Crystal  Space group  Method  Result
monoclinic SrCu2F8  C2/m  r2SCAN+rVV10  magnitude of the Cu quadrupole coupling constant 141 MHz; frequency of the uppermost Cu NQR line 70.7 MHz
tetragonal TaRuPt2  I4/mmm  r2SCAN  magnitude of the Ru quadrupole coupling constant 102 MHz; frequency of the uppermost Ru NQR line 30.6 MHz
C26H26F2O2Ti  C2  r2SCAN+rVV10  magnitude of the O quadrupole coupling constant 10.8 MHz; frequency of the uppermost O NQR line 2.99 MHz; main component Vzz of the EFG tensor at F 7.47 ×10²¹ V/m²; F quadrupolar asymmetry parameter ηQ 0.89
tetragonal SrTiAsF  P4/nmm  r2SCAN  magnitude of the Ti quadrupole coupling constant 2.02 MHz; frequency of the uppermost Ti NQR line 0.432 MHz; main component Vzz of the EFG tensor at As -1.30 ×10²¹ V/m²; As quadrupolar asymmetry parameter ηQ 0.00; magnitude of the As quadrupole coupling constant 9.80 MHz; frequency of the uppermost As NQR line 4.90 MHz
orthorhombic Sc2S2IBr  Pmm2  r2SCAN+rVV10  magnitude of the Br quadrupole coupling constant 78.3 MHz; frequency of the uppermost Br NQR line 40.6 MHz
BaZn2InSn  P4/nmm  r2SCAN  magnitude of the In quadrupole coupling constant 214 MHz; frequency of the uppermost In NQR line 35.7 MHz; main component Vzz of the EFG tensor at Sn 1.44 ×10²¹ V/m²; Sn quadrupolar asymmetry parameter ηQ 0.00
orthorhombic PdPtGa  Pnma  r2SCAN  magnitude of the Ga quadrupole coupling constant 24.0 MHz; frequency of the uppermost Ga NQR line 12.3 MHz
tetragonal Pd4Ag3Al  I4/mmm  r2SCAN  magnitude of the Al quadrupole coupling constant 1.90 MHz; frequency of the uppermost Al NQR line 0.569 MHz
hexagonal HfMn6Ga2Sn4  P6/mmm  r2SCAN  magnitude of the Mn quadrupole coupling constant 28.0 MHz; frequency of the uppermost Mn NQR line 8.40 MHz; main component Vzz of the EFG tensor at Ga -8.02 ×10²¹ V/m²; Ga quadrupolar asymmetry parameter ηQ 0.00; magnitude of the Ga quadrupole coupling constant 33.2 MHz; frequency of the uppermost Ga NQR line 16.6 MHz
rhombohedral ScAu4ZnAl2  R-3m  r2SCAN  magnitude of the Zn quadrupole coupling constant 3.84 MHz; frequency of the uppermost Zn NQR line 1.15 MHz; main component Vzz of the EFG tensor at Al 1.89 ×10²¹ V/m²; Al quadrupolar asymmetry parameter ηQ 0.00; magnitude of the Al quadrupole coupling constant 6.70 MHz; frequency of the uppermost Al NQR line 2.01 MHz
tetragonal CaCo4Ge6  I-42m  r2SCAN  magnitude of the Co quadrupole coupling constant 37.7 MHz; frequency of the uppermost Co NQR line 7.64 MHz
tetragonal SrAm2Ti2O7  I4/mmm  r2SCAN+U  magnitude of the Ti quadrupole coupling constant 3.16 MHz; frequency of the uppermost Ti NQR line 0.677 MHz
monoclinic NaLiCeS3  P2_1/m  r2SCAN  magnitude of the Li quadrupole coupling constant 0.060 MHz; frequency of the uppermost Li NQR line 0.030 MHz; main component Vzz of the EFG tensor at Ce 6.91 ×10²¹ V/m²; Ce quadrupolar asymmetry parameter ηQ 0.26
orthorhombic SrGdCuTeSe2  Cmcm  r2SCAN+rVV10  magnitude of the Gd quadrupole coupling constant 108 MHz; frequency of the uppermost Gd NQR line 60.1 MHz; main component Vzz of the EFG tensor at Cu 1.50 ×10²¹ V/m²; Cu quadrupolar asymmetry parameter ηQ 0.47; magnitude of the Cu quadrupole coupling constant 7.98 MHz; frequency of the uppermost Cu NQR line 4.13 MHz
cubic Y4PdZn  F-43m  r2SCAN  magnitude of the Zn quadrupole coupling constant 6.73 MHz; frequency of the uppermost Zn NQR line 2.02 MHz
rhombohedral Sc6CrO12  R-3  r2SCAN  magnitude of the Cr quadrupole coupling constant 4.26 MHz; frequency of the uppermost Cr NQR line 2.13 MHz
orthorhombic LaNiIn4  Cmcm  r2SCAN  magnitude of the Ni quadrupole coupling constant 4.59 MHz; frequency of the uppermost Ni NQR line 2.31 MHz
monoclinic Ni2Pt6Al  C2/m  r2SCAN  magnitude of the Al quadrupole coupling constant 6.40 MHz; frequency of the uppermost Al NQR line 1.83 MHz
SrCo4Ge6  I-42m  r2SCAN  magnitude of the Co quadrupole coupling constant 36.6 MHz; frequency of the uppermost Co NQR line 7.05 MHz
MnAu5Bi  P4/mmm  r2SCAN  magnitude of the Bi quadrupole coupling constant 116 MHz; frequency of the uppermost Bi NQR line 19.3 MHz
tetragonal Au2Zn2Sb  I4/mmm  r2SCAN  magnitude of the Sb quadrupole coupling constant 68.0 MHz; frequency of the uppermost Sb NQR line 20.4 MHz
Mg3NiAl3Ge2  P-62m  r2SCAN  magnitude of the Ni quadrupole coupling constant 14.6 MHz; frequency of the uppermost Ni NQR line 7.32 MHz; main component Vzz of the EFG tensor at Al -1.20 ×10²¹ V/m²; Al quadrupolar asymmetry parameter ηQ 0.96; magnitude of the Al quadrupole coupling constant 4.26 MHz; frequency of the uppermost Al NQR line 1.13 MHz
La2MgRh3P4  P-4m2  r2SCAN  magnitude of the Mg quadrupole coupling constant 0.717 MHz; frequency of the uppermost Mg NQR line 0.215 MHz
Y2NiCu  Amm2  r2SCAN  magnitude of the Cu quadrupole coupling constant 26.8 MHz; frequency of the uppermost Cu NQR line 13.7 MHz